formula  space group  case  functional  hole mass (harmonic mean over directions) [m_e]  energy relative to the unstrained cell [meV/atom]  mean in-plane stress, positive in tension [GPa]
RbScO2  P63/mmc  (0001)-plane biaxial strain: -4.5%, cell clamped out of plane  GGA-PBE  1.237  57.21  -14.62